According to GGA-PBEsol, a sulfur-on-oxygen substitution (site 2 of 4) in FeNbO4 (C2/m) (1 out of 24) (remark: not the ground state; doubtful: two programs disagree under PBEsol) has a substitution energy of 3.10 eV.
At the GGA-PBEsol level, FrAsTeO6 (P312) shows a calculated maximum bandgap in the neighbourhood of the Fermi energy of 2.826 eV and a calculated energy separation between the highest filled and lowest empty states of 2.826 eV.
At the r2SCAN+rVV10 level, a (100)-oriented K2NiF4-type Sr2VO4 surface (t_film = 7.6 Å) (remark: doubtful: it includes the strain energy of another functional's geometry) shows a surface energy σ of 1.30 J/m².
According to GGA-PBEsol, the (100) surface of TaCo5 (Cmmm) (3.6 Å film) (remark: doubtful) has a spin polarization near EF of -47.32 %.
According to HSE, a (100)-oriented ZrPd2Cu surface (I4/mmm) (t_film = 5.9 Å) has a vacuum work function of 4.07 eV.
According to HSE, a lead-on-tantalum substitution in double perovskite Sr2AlTaO6 (Fm-3m) (1 out of 4) (remark: doubtful: the k-mesh, or the interpolation on it, may be too coarse) has a calculated maximum bandgap in the neighbourhood of the Fermi energy of 4.575 eV.
According to r²SCAN, the neutral nitrogen interstitial in monoclinic V6C5 (C2/m) (33-atom supercell) has an average DOS within approximately ±0.4 eV of the Fermi level of 0.507 states/eV per atom.
According to GGA-PBEsol, a neutral germanium vacancy (next to 1 Ni and 6 Pt) in RuPt4NiGe4 (Amm2) (30-atom supercell) has an average DOS within approximately ±0.4 eV of the Fermi level of 0.472 states/eV per atom.
At the GGA-PBEsol level, Cr5Te4Se4 (C2/m) shows a unit-cell parameter a of 11.87 Å, a b-axis lattice constant of 7.485 Å and a c lattice constant of 8.232 Å.
According to HSE, a neutral Mg vacancy in MgPt3 (I4/mmm) (32-atom cell) has an average DOS within approximately ±0.4 eV of the Fermi level of 0.536 states/eV per atom.
At the r²SCAN level, Zn substituting for Si (site 3 of 5) in 15R-SiC (R3m) (1 in 35) shows a unit-cell parameter a of 3.086 Å, a c lattice constant of 37.84 Å, an average distance from the dopant site to its 4 nearest neighbors of 2.046 Å and a per-atom volume change ΔV/V0 of 0.680 %.
According to HSE, Y10Ga3As3 (P-62m) has a formation energy per atom of -0.99 eV atom⁻¹.
According to vdW-DF-C09, a (11-20)-oriented HfNi2As2 surface (P-3m1) (t_film = 5.9 Å) has a vacuum work function of 4.47 eV.
According to SG4, a neutral Cu interstitial in K2Y4Cu4Se9 (C2/m) (38-atom cell) has a calculated maximum bandgap in the neighbourhood of the Fermi energy of 0.738 eV and a calculated energy separation between the highest filled and lowest empty states of 0.000 eV.
At the GGA-PBEsol level, Nb5W2 (I4/mmm) (remark: without LO-TO splitting) shows a maximum zone-center phonon frequency (no LO-TO splitting) of 241 cm^-1.
According to LDA, a (110)-oriented La4YSe5 surface (I4/mmm) (t_film = 8.9 Å) has an average DOS within approximately ±0.2 eV of the Fermi level of 0.479 states/eV per atom.
At the DD-RSH-CAM level, NbCoTe2 (P3m1) shows a calculated maximum bandgap in the neighbourhood of the Fermi energy of 0.642 eV and a calculated energy separation between the highest filled and lowest empty states of 0.642 eV.
At the vdW-DF-cx level, a rhenium-on-molybdenum substitution in ZrWMo2S8 (P-6m2) (1 out of 6) (remark: doubtful: it includes the strain energy of another functional's geometry) shows a substitution energy of 1.66 eV.
At the GGA-PBEsol level, a (100)-oriented Nb2RhCo2 surface (P4/mbm) (t_film = 10.1 Å) shows a vacuum work function of 4.16 eV.
According to HSE, a nitrogen-on-selenium substitution (site 2 of 2) in ordered MoS0.25Se0.5Te1.25 (Cm) (1 out of 4) has a calculated energy separation between the highest filled and lowest empty states of 0.000 eV.
According to SOGGA11, the neutral hydrogen interstitial in Pd2AuTe6 (P-31m) (27-atom supercell, referenced to the pure elements) (remark: doubtful: it includes the strain energy of another functional's geometry) has an energy of formation of 1.22 eV.
According to HSE, a (100)-oriented Rb2RuCl5Br surface (I4mm) (t_film = 10.6 Å) has an electron affinity of 5.52 eV.
According to GAM, Y2Sb (P4/nmm) (remark: doubtful: it includes the strain energy of another functional's geometry) has a formation energy per atom of -0.52 eV atom⁻¹.
According to rVV10, a nitrogen-on-oxygen substitution in BaP2O4H4 (Ccce) (1 out of 16) has a substitution energy of 5.27 eV.